Calculated properties

Task: estimate the r2SCAN+rVV10 result for Co_5/1T-PtSe$_{2}$ (monolayer) (without surface reaction) (remark: this method missed its lab check; rests on an intact structure that is metastable against reacting with the surface; the flat form isn't level).
Answer: energy of the heaped or upright form less the flat-lying form 0.07 eV

Q: What does PBEsol + harmonic transition-state theory on rescaled r2SCAN geometries and vibrations give for O migration by the interstitial mechanism in Ti [P63/mmc] (in the fastest direction, nearly isotropic, under 1 bar each of H2O and H2, as if the solution stayed dilute and no compound formed) (remark: the same calculation in r2SCAN missed its lab check on diffusivities; beyond the dilute limit, so only a formal value)?
A: The common logarithm of the permeability coefficient in atoms per metre per second at 100 °C is 36.5, the common logarithm of the permeability coefficient in atoms per metre per second at 400 °C is 29.4 and the common logarithm of the permeability coefficient in atoms per metre per second at 800 °C is 26.2.

Task: estimate the r2SCAN on r2SCAN+rVV10 geometries result for the reaction P-O + H2O → P-OH + H-O of one molecule with one P-O bond in phosphosilicate glass with one P to eight Si (modelled as Si32P4O74) (at one 1.59 Å bond picked as typical, with the attacked P bonded to 4 O, and the leaving O to 2 P at an angle of 133° to the bond) (remark: barely checked against measurements; the glass is a bond-switching model; probably about 0.2 eV too low, to judge by coupled cluster on molecules; the highest of 2 saddles; the H passes by way of another atom; a higher saddle may lie on the way).
Answer: E(TS) − E(free molecule) − E(empty glass) 1.69 eV and activation energy relative to the molecule's lowest-energy state next to the bond 2.07 eV

Q: What does transition-state theory on r2SCAN+rVV10 give for the reaction Ru(PhEt)(Et-chd) → Ru(PhEt)* + Et-chd (Ru(PhEt)(Et-chd) = (1-ethyl-1,4-cyclohexadiene)(ethylbenzene)ruthenium) on a-Si$_{3}$N$_{4}$ with 4.3 NH$_{2}$/nm² and 4.3 NH/nm² (1.16 nm² supercell, gas pressure 10 Pa) (remark: this method missed its lab check on sticking probabilities; a lower path may exist; an approximate top, which may be no true saddle; its edge-sharing tetrahedra may be unusually reactive; one patch of a glass that a learned potential made; the slab has a lower form)?
A: The log10 k$_{r}$ (reverse reaction, k$_{r}$ in s⁻¹) at 250 °C is 11.7 and the lg of the reactive collision probability at the surface at 250 °C is -14.7.

Q: What does ωB97X-D3(BJ) give for gaseous W(CO)2(N2)⁻ (doublet, anion of: dicarbonyl(dinitrogen)tungsten)?
A: The charge on the W atom from Hirshfeld population analysis (HPA) is -0.16 e, the Hirshfeld partial charge on each coordinated CO is -0.33 e, the Hirshfeld charge on the dinitrogen ligand is -0.19 e, the Hirshfeld spin on W is 0.96, the spin population per CO ligand (Hirshfeld) is 0.01 and the Hirshfeld spin population on the dinitrogen ligand is 0.01.

Q: What does rev-vdW-DF2 give for an ordered monolayer of the aminosilane C16H34F3NSi (O-H* + R-SiMe2(NMe2) → O-SiMe2R* + HNMe2, R = 12,12,12-trifluorododecyl) on (0001) plane of low quartz (α-SiO$_{2}$) with a silanol number of 9.7 OH/nm² (all geminal) (remark: this kind of calculation missed its lab check)?
A: The optimal packing density among 1.95, 2.44 and 3.25 (lowest energy per molecule) is 1.95 molecules/nm².

Task: estimate the RPBE on r2SCAN geometries result for a Mg$_{\mathrm{i}}$ center in orthorhombic NiSi [#62] (remark: not checked against measurements; it pushes an atom of Ni off its site).
Answer: dissolution energy of Mg, referenced to bulk Mg 2.76 eV

Q: What does a collision-limit estimate on ωB97M-V//PBE0-D3(BJ) give for the gas-phase reaction RhCp(C2H4)2 → RhCp(C2H4) + C2H4 (remark: not checked against measurements)?
A: The log10 of an upper bound on the high-pressure rate constant in s⁻¹ at 200 °C is 0.8, the log10 of an upper bound on the high-pressure rate constant in s⁻¹ at 300 °C is 3.8 and the log10 of an upper bound on the high-pressure rate constant in s⁻¹ at 400 °C is 5.9.